Computed values

TiAl2/SiGe(001) interface; r²SCAN with HSE06 band edges (remark: this method failed its lab check); electron barrier 0.34 eV; hole barrier 0.70 eV
tetragonal MoO2(100) on an orthorhombic perovskite BaTiO3(100) substrate; r²SCAN+rVV10 with HSE06 band edges (remark: this method failed a lab check: a barrier's change between two metals on one substrate); electron barrier 2.83 eV; hole barrier 0.68 eV
I4/m Nb5Se4(100) on Pnma LaYO3(100); r²SCAN+rVV10 with HSE06 band edges (remark: this method failed a lab check: a barrier's change between two metals on one substrate); electron barrier 2.90 eV; hole barrier 3.46 eV
Ti2Pd/ZnSe(001) interface; r²SCAN with HSE06 band edges (remark: this method failed its lab check); electron barrier 0.72 eV; hole barrier 1.57 eV
FeB-type ZrGe(001) on a tetragonal LaOF(101) substrate; r²SCAN+rVV10 with HSE06 band edges (remark: this method failed a lab check: a barrier's change between two metals on one substrate); electron barrier 2.64 eV; hole barrier 3.75 eV
face-centered cubic Pd(100) on a tetragonal BaSrTi2O6(110) [perovskite (100)] substrate; r²SCAN+rVV10 with HSE06 band edges (remark: this method failed a lab check: a barrier's change between two metals on one substrate); electron barrier 0.53 eV; hole barrier 2.78 eV
C2/m NbSb2(001) on P21/c HfO2(11-1); r²SCAN+rVV10 with HSE06 band edges (remark: this method failed a lab check: a barrier's change between two metals on one substrate); electron barrier 1.52 eV; hole barrier 4.15 eV
Im-3m Na(110) on Ia-3 In2O3(110); r²SCAN+rVV10 with HSE06 band edges (remark: this method failed a lab check: a barrier's change between two metals on one substrate); electron barrier -0.49 eV; hole barrier 3.09 eV
ReSi/Si(001) interface, with segregated Ge; r²SCAN with HSE06 band edges (remark: this method failed its lab check); electron barrier 0.65 eV; hole barrier 0.47 eV
ZrIr2/BP(001) interface; r²SCAN with HSE06 band edges (remark: this method failed its lab check); electron barrier 0.96 eV; hole barrier 0.99 eV
VRh3/α-Ga2O3(0001) interface; r²SCAN with HSE06 band edges (remark: this method failed its lab check); electron barrier 0.94 eV; hole barrier 3.68 eV
MoN on 4H-SiC(000-1); r²SCAN with HSE06 band edges (remark: this method failed its lab check); electron barrier 0.11 eV; hole barrier 3.02 eV
Sc3RuC4 on 4H-SiC(0001); r²SCAN with HSE06 band edges (remark: this method failed its lab check); electron barrier 1.35 eV; hole barrier 1.79 eV
face-centered cubic Pt(111) on a quartz-type AlAsO4(0001) substrate; r²SCAN+rVV10 with HSE06 band edges (remark: this method failed a lab check: a barrier's change between two metals on one substrate); electron barrier 1.92 eV; hole barrier 4.31 eV
Ir2P on ZnO(10-10); r²SCAN with HSE06 band edges (remark: this method failed its lab check); electron barrier 0.20 eV; hole barrier 2.30 eV
TiRe/Si(110) interface; r²SCAN with HSE06 band edges (remark: this method failed its lab check); electron barrier 0.35 eV; hole barrier 0.77 eV